Computed values

| formula | symmetry | theory | result |
|---|---|---|---|
| Sr2ScAlS5 | Cmc2_1 | r2SCAN | largest linear electro-optic coefficient 1.39 pm/V; largest EO figure of merit n³r 15.5 pm/V; largest n³r divided by the dielectric constant along the field 1.21 pm/V |
| benitoite-type BaTiSi3O9 | - | r2SCAN | largest linear electro-optic coefficient 2.07 pm/V; largest EO figure of merit n³r 11.2 pm/V; largest n³r divided by the dielectric constant along the field 1.11 pm/V |
| Zn2TeSe | Cm | r²SCAN and r²SCAN+rVV10 | largest linear electro-optic coefficient 3.41 pm/V; largest EO figure of merit n³r 66.0 pm/V; largest n³r divided by the dielectric constant along the field 6.62 pm/V |
| SiAs4Se8 | F-43m | r²SCAN and r²SCAN+rVV10 | largest linear electro-optic coefficient 1.87 pm/V; largest EO figure of merit n³r 87.8 pm/V; largest n³r divided by the dielectric constant along the field 3.21 pm/V; refractive index n 3.61 |
| CIPS (CuInP2S6) | Cc | r²SCAN and r²SCAN+rVV10 | largest linear electro-optic coefficient 7.23 pm/V; largest EO figure of merit n³r 73.8 pm/V; largest n³r divided by the dielectric constant along the field 12.0 pm/V |
| Ag2MgSiSe3S | Cm | r2SCAN | largest linear electro-optic coefficient 2.15 pm/V; largest EO figure of merit n³r 32.8 pm/V; largest n³r divided by the dielectric constant along the field 3.84 pm/V |
| α-SrAl2O4 | - | r2SCAN | largest linear electro-optic coefficient 1.04 pm/V; largest EO figure of merit n³r 4.76 pm/V; largest n³r divided by the dielectric constant along the field 0.55 pm/V |
| FeSi4As4 | P1 | r2SCAN | largest linear electro-optic coefficient 0.61 pm/V; largest EO figure of merit n³r 40.7 pm/V; largest n³r divided by the dielectric constant along the field 2.03 pm/V |
| Ag4ZrSe4 | I-42m | r²SCAN and r²SCAN+rVV10 | largest linear electro-optic coefficient 1.20 pm/V; largest EO figure of merit n³r 21.8 pm/V; largest n³r divided by the dielectric constant along the field 2.52 pm/V |
| Li7TaO6 | R3 | r2SCAN | largest linear electro-optic coefficient 0.97 pm/V; largest EO figure of merit n³r 5.55 pm/V; largest n³r divided by the dielectric constant along the field 0.49 pm/V |
| BaTa2N4 | Cc | r2SCAN | largest linear electro-optic coefficient 4.38 pm/V; largest EO figure of merit n³r 47.0 pm/V; largest n³r divided by the dielectric constant along the field 4.14 pm/V |
| SrCl2·6H2O | P321 | r²SCAN and r²SCAN+rVV10 | largest linear electro-optic coefficient 1.18 pm/V; largest EO figure of merit n³r 4.37 pm/V; largest n³r divided by the dielectric constant along the field 0.84 pm/V |